With RPBE//rev-vdW-DF2, we obtain for the reaction Rh(acac)(cod)* → Rh(CH3C(O)CHC(CH2)O)(cod)* + H* on Rh(111) precovered with 0.6 acac per nm² (1.57 nm² cell, acac: acetylacetonate, cod: 1,5-cyclooctadiene) a transition-state destabilization relative to the clean surface, both energies referenced to the gas (positive = less stable) of 0.18 eV.

Calculations on the reaction Ru(EtCp)(dmpd)* → Ru(dmpd)* + (EtCp)* on Ru(0001) precovered with 1.3 (EtCp) per nm² (1.59 nm² cell, dmpd: 2,4-dimethylpentadienyl) with optB88-vdW//rev-vdW-DF2 (remark: the same calculation in rev-vdW-DF2 missed its lab check on clean surfaces' barriers; DFT didn't follow the whole path; the saddle is mainly another motion than the bond's breaking; the clean surface's value is doubtful) yield a transition-state destabilization relative to the clean surface, both energies referenced to the gas (positive = less stable) of 0.41 eV.

With optB88-vdW//rev-vdW-DF2, we obtain for the reaction MoO2Br2* + Si* → MoO2Br* + SiBr* on Si-terminated tetragonal MoSi2(112) precovered with 12.1 O per nm² (A = 1.24 nm²) (remark: the same calculation in rev-vdW-DF2 missed its lab check on clean surfaces' barriers; the layer has a lower arrangement that the search missed; the barrier may be too high, as the path starts above the reactants' lowest state; the saddle has no imaginary mode on a rigid slab; the surface itself rearranges; the layer rearranges into a higher form than its reference, and a lower one may exist; may include a further rebuilding of the surface; the clean surface was searched harder than the layer; it binds differently on the clean surface) a transition-state destabilization relative to the clean surface, both energies referenced to the gas (positive = less stable) of 4.63 eV.

Calculations on MoCl5* → MoCl4* + Cl* on Mo(110) precovered with 10.7 NH/nm² (A = 1.12 nm²) with rev-vdW-DF2 (remark: this method missed its lab check on clean surfaces' barriers; the barrier may be too high, as the path starts above the reactants' lowest state; the layer rearranges into a higher form than its reference, and a lower one may exist; the clean surface's value is doubtful) yield a transition-state destabilization relative to the clean surface, both energies referenced to the gas (positive = less stable) of 4.52 eV.

Calculations on the reaction Ir(MeCp)(chd)* + O* → Ir(cyclo[C(CH2)CHCHCHCH])(chd)* + OH* on Ir(111) precovered with 7.4 O per nm² (1.61 nm² cell, chd: 1,3-cyclohexadiene) with rev-vdW-DF2 (remark: this method missed its lab check on clean surfaces' barriers; the clean surface's cell may differ in width) yield a transition-state destabilization relative to the clean surface, both energies referenced to the gas (positive = less stable) of 0.93 eV.

Calculations on the reaction Ni(iPr-amd)2* → Ni(CH3CH(CH3)NC(CH3)NC(CH3)CH3)(iPr-amd)* + H* on Al/Ni-terminated NiAl(110) precovered with 0.6 iPr-amd per nm² (1.64 nm² cell, iPr-amd: N,N'-diisopropylacetamidinate) with r2SCAN+rVV10//rev-vdW-DF2 (remark: the same calculation in rev-vdW-DF2 missed its lab check on clean surfaces' barriers; the clean surface was searched harder than the layer; it binds differently on the clean surface) yield a transition-state destabilization relative to the clean surface, both energies referenced to the gas (positive = less stable) of 1.04 eV.

Calculations on the reaction Cu(acac)2* → Cu(CH3C(O)CHC(CH2)O)(acac)* + H* on Al-terminated θ-CuAl2(001) precovered with 2.7 CH3CH(CH2)CH3 per nm² (1.83 nm² cell, acac: acetylacetonate) with rev-vdW-DF2 (remark: this method missed its lab check on clean surfaces' barriers; the surface itself rearranges; the search may have missed a lower arrangement of the layer; the clean surface was searched harder than the layer) yield a transition-state destabilization relative to the clean surface, both energies referenced to the gas (positive = less stable) of 0.54 eV.

Calculations on the reaction Co(CO)2* → Co(CO)* + CO* on Co/Si-terminated CoSi(100) precovered with 8.5 SiCl per nm² (A = 1.17 nm²) with RPBE//rev-vdW-DF2 (remark: the layer rearranges into a higher form than its reference, and a lower one may exist; the search may have missed a lower arrangement of the layer; only an estimate, as no saddle converged; the clean surface's value is doubtful) yield a transition-state destabilization relative to the clean surface, both energies referenced to the gas (positive = less stable) of 1.84 eV.

Calculations on the reaction Al(CH3)3* → Al(CH3)2* + CH3* on Al/Sc-terminated Al3Sc(111) precovered with 8.6 Cl per nm² (A = 1.16 nm²) with RPBE//rev-vdW-DF2 (remark: it binds differently on the clean surface) yield a transition-state destabilization relative to the clean surface, both energies referenced to the gas (positive = less stable) of 2.06 eV.